Simulation summary

Compound; Symmetry; Case; Method; Remark; Result
rock-salt GeC; Fm-3m; -1.5% biaxial strain in the (001) plane; DFT-r2SCAN; -; cell volume per atom 10.1 Å³/atom
HfGeNb2O8; Pmm2; -; DFT-PBE; doubtful: it includes the strain energy of another functional's geometry; formation energy per atom -2.37 eV per atom
cubic lithium bismuthide; Fm-3m, #225; -; DFT-PBE; without LO-TO splitting; top zone-centre optical mode 309 1/cm
N4 Si2 Zr1; R3m, #160; +3.6% biaxial strain in the (0001) plane; DFT-PBEsol; -; cell volume per atom 10.4 Å³/atom
Hf2VTiN4; Cmmm; -; DFT (LDA); -; "average DOS within approximately ±0.2 eV of the Fermi level 0.430 states/eV per atom; degree of spin polarisation around E_F -0.61 %; largest single-site spin moment (m_max) 1.038 μ_B"
Co1 O2 Zn1; Cm, #8; -3% biaxial strain in the (001) plane; DFT-PBEsol; doubtful; average DOS within approximately ±0.4 eV of the Fermi level 0.442 states/eV per atom
Hf1 Si4 Ti2 Zr1; Pmmm, #47; -; DFT-r2SCAN; -; "a-axis lattice constant 3.757 angstrom; b lattice parameter 4.543 angstrom; lattice parameter c 7.573 angstrom; ρ 6.137 g/cc; average nearest-neighbour interatomic distance 2.632 angstrom; d_min(Ti–first shell) 2.595 angstrom"
Co1 Na1 Pd2 Si2; Imm2, #44; -; DFT-PBE; -; cell volume per atom 15.6 Å³/atom
silica; Cc, #9; at 6 GPa; RPBE; doubtful; harmonic mean of the directional hole effective masses 2.965 m₀
Bi1 In1 Se1 Te2; -; ultrathin sheet; PW91; doubtful; E_vac − E_VBM 4.88 eV
Sr2TaSnO6; P4/mmm; at 10 GPa; DFT-PBE; -; average DOS within approximately ±0.2 eV of the Fermi level 0.252 states/eV per atom
KLaZrTiO6; I-4; +3% biaxial strain in the (001) plane; DFT-r2SCAN; -; "E(ε) − E(0) 20.72 meV atom⁻¹; mean in-plane stress (negative in compression) 8.509 GPa"
Au3 Fe1 Zr2; R-3m, #166; -; DFT-r2SCAN; doubtful; calculated energy gap 0.00 eV
Ba2CuTlO5 (Tl-1201); -; -; PBE+D3; doubtful; average DOS within approximately ±0.2 eV of the Fermi level 0.595 states/eV per atom
Hf1 N4 Nb1 Ta2; Cmmm, #65; at 4.5 GPa; DFT-PBE; -; "maximum distance from Nb to its first-shell neighbors 2.230 angstrom; volume strain ε_V -1.409 %"
Rb6OBr4; R-3c; -; MACE-MPA-0+D3(BJ) (machine-learned potential); -; formation energy per atom -1.78 eV per atom
Pb6 S5 Se1; P-3m1, #164; -; HSEsol; -; calculated energy gap 0.66 eV
Ge2 Hf1 O8 Zr1; I-4, #82; +1% biaxial strain in the (001) plane; DFT-PBE; -; "a-axis lattice constant 4.948 angstrom; lattice parameter c 10.56 angstrom; ρ 6.976 g/cc; average nearest-neighbour interatomic distance 1.863 angstrom; d_min(Zr–first shell) 2.169 angstrom; maximum distance from Zr to its first-shell neighbors 2.287 angstrom"
Bi4 Sn1 Te7; P-3m1, #164; -0.75% biaxial strain in the (0001) plane; DFT (LDA); -; calculated energy gap 0.24 eV
Mo1 N4 Ti2 V1; Cm, #8; -; DFT-PBE; -; cell volume per atom 9.6 Å³/atom
LaSc3O6; P3m1; on the lattice of LaY3O6; DFT-PBE; -; electron band mass 1.10 m₀
La3FeAl2O9; P4/mmm; -; DFT-r2SCAN; -; net magnetic moment μ 0.15 μB/atom
Zr2TiPtSi4; Pm; -; DFT (LDA); -; calculated energy gap 0.00 eV
ZrNiAl-type YPdAl; -; -; DFT-PBEsol; -; average DOS within approximately ±0.2 eV of the Fermi level 0.683 states/eV per atom
Co3 Fe3 Ni5 Pt1; Pm, #6; +2.4% uniaxial strain along [001]; EAM (force field); -; "E(ε) − E(0) 2.168 meV atom⁻¹; applied uniaxial stress (σ > 0 for tension) 2.544 GPa"
C1 Nb1 Ta1; P-3m1, #164; -1.5% biaxial strain in the (11-20) plane; DFT-PBE; -; lowest optical phonon frequency at Γ (imaginary shown as negative) 72.88 1/cm
Mg1 S6 Se2 Zn7; P3m1, #156; +3% biaxial strain in the (0001) plane; DFT-r2SCAN; -; calculated energy gap 2.12 eV
Be3 Mg1 O4; I-42m, #121; -; r2SCAN+rVV10; -; "elastic tensor component C33 250.2 GPa; elastic tensor component C44 153.8 GPa; Poisson's ratio ν_H in the Hill approximation 0.269; longitudinal acoustic velocity (polycrystalline average) 10.54 km s⁻¹; isotropic aggregate V_S 5.925 km s⁻¹; Debye temperature (elastic) 986.0 K"
Bi1 Ge1 S4 Sb1; I-4m2, #119; -; MACE-MPA-0 (machine-learned potential); -; cell volume per atom 24.1 Å³/atom
double perovskite Cs2AgInBr6; Fm-3m; -; PBE+D3; doubtful: the k-mesh, or the interpolation on it, may be too coarse; "Hill shear modulus 10.51 GPa; E_VRH 27.84 GPa; elastic tensor component C11 38.06 GPa; elastic tensor component C12 20.54 GPa"
cupric oxide; -; ultrathin sheet; DFT (LDA); -; average DOS within approximately ±0.2 eV of the Fermi level 0.648 states/eV per atom
Ni3Al4; C2/m; -; DFT-PBEsol; -; cell volume per atom 14.0 Å³/atom